Q: What does LDA give for a neutral sulfur monovacancy (3-fold site) in Cd$_2$CaCs$_2$S$_4$ [C2/m, monoclinic] (supercell of 36 atoms)?
A: The computed widest gap near the Fermi level is 1.642 eV and the computed gap between filled and empty levels is 1.642 eV.

Q: What does r2SCAN+D3(BJ)-ATM give for a neutral nitrogen monovacancy (site 8 of 8) in Al$_2$Ga$_3$In$_3$N$_8$ [Pm, monoclinic] (supercell of 32 atoms) (remark: doubtful)?
A: The net spin moment of the cell is 0.250 μB and the largest spin moment on one atom is 0.019 μB.

Q: What does r2SCAN+rVV10 give for a (100) slab of AgLi$_2$AsS$_4$ [I-42m, tetragonal] (8.3 Å slab)?
A: The ionization potential is 5.88 eV.

Task: estimate the r2SCAN+SOC result for a (001) slab of MnCr$_5$Ta$_6$ [Immm, orthorhombic] (6.5 Å slab).
Answer: surface energy 2.70 J/m²

Q: What does r2SCAN give for nitrogen replacing sulfur (site 3 of 3) in Ca$_6$S$_5$ [C2/m, monoclinic] (1 in every 15 substituted)?
A: The substitution energy is 2.98 eV.

Q: What does HSE06 give for germanium replacing phosphorus (site 1 of 3) in AlB$_4$P$_3$As$_2$ [R3m, rhombohedral] (1 in every 12 substituted) (remark: doubtful)?
A: The net spin moment of the cell is 0.000 μB and the largest spin moment on one atom is 0.000 μB.

Q: What does HSE06 give for Al$_8$RhIr$_2$ [Immm, orthorhombic]?
A: The computed band gap is 0.00 eV.

Q: What does HISS give for zinc replacing gallium (6-fold site) in AlGa$_8$Ni$_6$ [R-3, rhombohedral] (1 in every 16 substituted)?
A: The density of states within about 0.4 eV of the Fermi level is 0.203 states/eV per atom.